DFT results

We ran r2SCAN meta-GGA on AuInSe2 in I4/mcm (on the lattice of TlInSe2) and found that its mean distance to the closest neighbouring atom is 2.852 Å and its average of the 10 shortest interatomic distances from the Au site is 3.473 Å.
We ran DFT (PBEsol) on BiSb in P2/m (+4.5% shear strain between [001] and [010]) and found that its mean distance to the closest neighbouring atom is 2.965 Å, its shortest Sb nearest-neighbour distance is 2.906 Å and its maximum first-shell Sb–neighbour separation r_max is 3.508 Å.
We ran r2SCAN meta-GGA on trigonal SnGe in P3m1 (in the InSn lattice) and found that its mean distance to the closest neighbouring atom is 2.884 Å and its average of the 12 shortest interatomic distances from the Ge site is 3.091 Å.
We ran r2SCAN meta-GGA on rhombohedral TiNbCo4 in R-3m (under +2.25% shear between [1-100] and [0001]) and found that its mean distance to the closest neighbouring atom is 2.430 Å, its shortest Nb nearest-neighbour distance is 2.680 Å and its maximum first-shell Nb–neighbour separation r_max is 2.958 Å.